{"formula": "GeSi3", "sg": "Pm, #6", "case": "neutral Vac_Si center (site 9 of 9), 24-atom simulation cell", "xc": "GGA-PBEsol", "calculated energy gap between occupied and unoccupied states [eV]": 0.000}
{"formula": "GaAl4As4Sb", "sg": "Cm, #8", "case": "neutral Vac_Al center (site 2 of 4), 30-atom simulation cell", "xc": "GGA-PBE", "calculated energy gap between occupied and unoccupied states [eV]": 0.000}
{"formula": "HgBrI", "sg": "P-4m2", "case": "Te substituting for Br, 12.5% Te", "xc": "HSE06@PBE", "calculated energy gap between occupied and unoccupied states [eV]": 0.822, "total spin moment ms of the cell [Bohr magnetons]": 1, "maximum local spin moment [Bohr magnetons]": 0.298}
{"formula": "PbSnSTe", "sg": "R3m, #160", "xc": "LDA", "calculated energy gap between occupied and unoccupied states [eV]": 0.067}
{"formula": "HfTiO4", "sg": "Pmc21, #26", "case": "N_O center (next to 2 Ti), 6.25% N-doped", "xc": "r²SCAN", "calculated energy gap between occupied and unoccupied states [eV]": 1.412}
{"formula": "Si6Ge5Sn", "sg": "P3m1, #156", "xc": "GGA-PBE", "calculated energy gap between occupied and unoccupied states [eV]": 0.000}
{"formula": "ZnGeN2", "sg": "P3m1, #156", "xc": "HSE03", "calculated energy gap between occupied and unoccupied states [eV]": 0.128}
{"formula": "HfZrS2Se2", "sg": "P-3m1", "xc": "LDA", "calculated energy gap between occupied and unoccupied states [eV]": 0.175, "calculated widest band gap in the vicinity of the Fermi level [eV]": 0.269}
{"formula": "SnSi7", "sg": "P-43m, #215", "case": "neutral Vac_Si center (next to 4 Si), 32-atom simulation cell", "xc": "LDA", "calculated energy gap between occupied and unoccupied states [eV]": 0.000}
{"formula": "trigonal Te", "sg": "P3221, #154", "case": "neutral Cu_i center, 27-atom simulation cell", "xc": "PBE+D3(BJ)", "calculated energy gap between occupied and unoccupied states [eV]": 0.000}
{"formula": "SnGe2N4", "sg": "Imma, #74", "case": "C_N center (next to 3 Ge and 1 Sn), 1 in every 16 substituted", "xc": "HSE06", "remark": "doubtful: the step to a band edge, which was taken from another method's bands, may not hold here", "calculated energy gap between occupied and unoccupied states [eV]": 0.000}
{"formula": "YSc4N5", "sg": "R-3m, #166", "xc": "AM05", "calculated energy gap between occupied and unoccupied states [eV]": 0.000}
{"formula": "In2GaAs3", "sg": "P3m1, #156", "xc": "PW91", "calculated energy gap between occupied and unoccupied states [eV]": 0.000}
{"formula": "Mo2S2SeTe", "sg": "P3m1, #156", "case": "neutral Vac_Se center, 24-atom simulation cell", "xc": "LDA", "calculated energy gap between occupied and unoccupied states [eV]": 0.000}
{"formula": "2H-MoS2", "sg": "P63/mmc", "case": "Fe substituting for Mo, 1 in 8", "xc": "PBE+D3(BJ)", "calculated energy gap between occupied and unoccupied states [eV]": 0.000}
{"formula": "SiGe", "sg": "C2/m", "case": "neutral Si vacancy (site 2 of 3), 36-atom cell", "xc": "GFN1-xTB (tight binding)", "calculated energy gap between occupied and unoccupied states [eV]": 0.000}
{"formula": "WSeS", "sg": "P-6m2, #187", "case": "neutral Vac_W center (next to 6 S), 24-atom simulation cell", "xc": "PBE+D3(BJ)", "remark": "doubtful: the moment doesn't fit the electron count, so bands are partly filled on this k-mesh", "calculated energy gap between occupied and unoccupied states [eV]": 0.000}
{"formula": "Ga3AlP2As2", "sg": "R3m, #160", "case": "neutral P_i center, 32-atom simulation cell", "xc": "MS2", "remark": "doubtful: the step to a band edge, which was taken from another method's bands, may not hold here", "calculated energy gap between occupied and unoccupied states [eV]": 0.000}
{"formula": "skutterudite CoSb3", "case": "Ru_Co center, 25% Ru-doped", "xc": "GGA-PBE", "calculated energy gap between occupied and unoccupied states [eV]": 0.000}
{"formula": "gamma-Sn3N4", "case": "neutral Vac_Sn center (6-fold site), 28-atom simulation cell", "xc": "HSE06", "calculated energy gap between occupied and unoccupied states [eV]": 0.000, "total spin moment ms of the cell [Bohr magnetons]": 4, "maximum local spin moment [Bohr magnetons]": 0.539}
{"formula": "Mo3InSe3", "sg": "P63/m, #176", "case": "Cl_Se center, 8.33% Cl-doped", "xc": "r²SCAN", "calculated energy gap between occupied and unoccupied states [eV]": 0.000}
{"formula": "In4Ga2P3As3", "sg": "P1", "case": "neutral In vacancy (site 4 of 4), 24-atom cell", "xc": "HSE06", "remark": "doubtful: the moment doesn't fit the electron count, so bands are partly filled on this k-mesh", "calculated energy gap between occupied and unoccupied states [eV]": 0.000, "total spin moment ms of the cell [Bohr magnetons]": 1.999, "maximum local spin moment [Bohr magnetons]": 0.338}
{"formula": "Ga2In3As5", "sg": "Cm, #8", "case": "neutral Vac_Ga center (site 2 of 2), 40-atom simulation cell", "xc": "r²SCAN", "calculated energy gap between occupied and unoccupied states [eV]": 0.000}
{"formula": "TiO2(B)", "sg": "C2/m", "case": "N substituting for O (site 3 of 4), 12.5% N", "xc": "HSE06", "calculated energy gap between occupied and unoccupied states [eV]": 1.819, "total spin moment ms of the cell [Bohr magnetons]": 1, "maximum local spin moment [Bohr magnetons]": 0.607}